First-principles data

breakdown of CHCHCH already adsorbed on molybdenum (110) into C2H2* and CH*; r2SCAN+rVV10//rev-vdW-DF2 (remark: not checked against measurements); ΔE_r (each adsorbed species calculated separately): -1.32 eV
gas-phase reaction Al(C2H5)2Cl → Al(C2H5)2 + Cl; a collision-limit estimate on PBE0-D3(BJ) with Lindemann falloff (remark: not checked against measurements); log k upper limit (base 10, k in s⁻¹) at 300 °C and 100 Pa N2: -28.7